Calculated properties

La2Sn3 [#127] by DFT-r2SCAN => plasma frequency ωp 2.91 eV, square root of the mean-square Fermi velocity 4.46 ×10⁵ m/s, product of electrical resistivity ρ and carrier mean free path λ 29.0 ×10⁻¹⁶ Ω m², plasma frequency along the direction where it is lowest 2.57 eV, ωp,max 3.06 eV, ρλ along the most favorable axis 28.9 ×10⁻¹⁶ Ω m²
La3Sn [I4/mmm] by DFT-r2SCAN => 5d-projected electron count per La site in the occupied bands 2.3, occupied La 5d band center relative to the Fermi level -1.23 eV, 4f-projected electron count per La site in the occupied bands 0.1, occupied La 4f band center relative to the Fermi level -0.86 eV, 5s-projected electron count per Sn site in the occupied bands 1.4, occupied Sn 5s band center relative to the Fermi level -7.12 eV
LaSc3Ag2 [#123] by DFT-r2SCAN => imaginary part of the interband dielectric function at 0.5 eV 65, imaginary part of the interband dielectric function at 0.75 eV 44, imaginary part of the interband dielectric function at 1 eV 37, imaginary part of the interband dielectric function at 1.25 eV 27, imaginary part of the interband dielectric function at 1.5 eV 20, imaginary part of the interband dielectric function at 2 eV 16
BiKrF7 [P21/c] by r2SCAN+rVV10 => ΔE(VB1–VB2) 0.00 eV
Hf2Ni2Ir4B [#139] by DFT-r2SCAN => CIELAB lightness 79, a* coordinate in CIELAB color space -2, colour coordinate b* 1, chroma (C*ab) 2
TaW2Cr [F-43m] by DFT-r2SCAN => average volume per atom 15 A^3/atom
6H-ZnSe [P63mc] by DFT-r2SCAN => valence-band hole effective mass within the ab plane 0.93 mₑ, hole effective mass along the c axis 1.1 mₑ; vs experiment: ZnSe (zincblende, F-43m): hole mass = 0.6 m_e, hole mass = 0.6 m_e (300 K)
Cs3TcH8 [I-42m] by r2SCAN shifted to the HSE06 gap => refractive index at 589 nm (E ⊥ c) 1.90, refractive index at 589 nm for light polarized along c 1.87
TiCrC [#189] by DFT-r2SCAN => optical absorption per unit volume of a small spherical particle in water between 400 and 700 nm 9.4 μm²/μm³, optical absorption per unit volume of a small spherical particle in water between 700 and 1350 nm 2.7 μm²/μm³
PtSe4 [#14] by r2SCAN+rVV10 => 5d-projected electron count per Pt site in the occupied bands 8.4, occupied Pt 5d band center relative to the Fermi level -4.59 eV, 4p-projected electron count per Se site in the occupied bands 4.2, occupied Se 4p band center relative to the Fermi level -3.84 eV
SrZnSn(PO4)2 [#2] by DFT-r2SCAN => mean atoms-in-molecules (AIM) charge on Sr 1.72 e, mean atoms-in-molecules (AIM) charge on Zn 1.38 e, mean atoms-in-molecules (AIM) charge on Sn 1.48 e, mean atoms-in-molecules (AIM) charge on P 3.87 e, mean atoms-in-molecules (AIM) charge on O -1.54 e
struvite-type RbMgAsO4·6H2O by r2SCAN+rVV10 shifted to the HSE06 gap => refractive index in the long-wavelength limit 1.52, electronic contribution to the dielectric constant 2.32, n at 589 nm 1.53, Δn (long-wavelength limit) 0.004, birefringence at a wavelength of 589 nm 0.005, constringence 69